Simulation summary

HgCd3Br8 (space group R-3m) | r2SCAN+rVV10 | mean Bader basin volume (Hg) 20.7 Å³ | mean Bader basin volume (Cd) 16.9 Å³ | mean Bader basin volume (Br) 34.4 Å³
tetragonal AgAuIn2S4 (space group #121) | r2SCAN+rVV10 | mean Bader basin volume (Ag) 21.9 Å³ | mean Bader basin volume (Au) 25.7 Å³ | mean Bader basin volume (In) 19.0 Å³ | mean Bader basin volume (S) 26.6 Å³
trigonal Sr6Au2N3Cl (space group #164) | r²SCAN | mean Bader basin volume (Sr) 18.9 Å³ | mean Bader basin volume (Au) 37.1 Å³ | mean Bader basin volume (N) 22.2 Å³ | mean Bader basin volume (Cl) 31.5 Å³
Ge5Se4S (space group C2/m) | r²SCAN | mean Bader basin volume (Ge) 17.7 Å³ | mean Bader basin volume (Se) 26.1 Å³ | mean Bader basin volume (S) 23.8 Å³
tetragonal SrNi2Ga2 (space group #129) | r²SCAN | mean Bader basin volume (Sr) 17.5 Å³ | mean Bader basin volume (Ni) 17.3 Å³ | mean Bader basin volume (Ga) 18.0 Å³
tetragonal Y3Ru2Tl (space group #123) | r²SCAN | mean Bader basin volume (Y) 15.6 Å³ | mean Bader basin volume (Ru) 26.7 Å³ | mean Bader basin volume (Tl) 32.7 Å³
Cs2RbTlCl4 (space group P2/m) | r2SCAN+rVV10 | mean Bader basin volume (Cs) 39.2 Å³ | mean Bader basin volume (Rb) 28.7 Å³ | mean Bader basin volume (Tl) 34.1 Å³ | mean Bader basin volume (Cl) 37.7 Å³
Ag5Si2S7 (space group Cc) | r²SCAN | mean Bader basin volume (Ag) 21.1 Å³ | mean Bader basin volume (Si) 6.0 Å³ | mean Bader basin volume (S) 26.1 Å³